Computed values

AlPO₄ [I4̄]; HSE06@PBE; theoretical band gap 7.56 eV; vs measured: AlPO4 (phase not stated): optical gap = 8.1 eV
NbOCl₂Br [C2/m], at 4 GPa; LDA; theoretical band gap 1.98 eV
BeGePAs [I2₁2₁2₁], on the lattice of BeSnPAs; SCAN; theoretical band gap 1.10 eV
h-BN, +2.4% biaxial strain in the (0001) plane; LDA; theoretical band gap 3.88 eV; vs measured: unstrained BN (hexagonal (h-BN), P63/mmc): band gap = 5.8 eV (reflection)
Nb₃W₂Al [P4/mmm], on the lattice of V3W2Al; LDA+SOC; theoretical band gap 0.00 eV
B3 ZnO, +1.2% uniaxial strain along [001]; HSE06; theoretical band gap 2.36 eV; vs measured: unstrained ZnO (zinc blende, F-43m): band gap = 3.27 eV
CdAlSbTe [R3m]; HSE06; theoretical band gap 1.69 eV
SrCaPt₂Ga [Imm2]; HISS+SOC; theoretical band gap 0.00 eV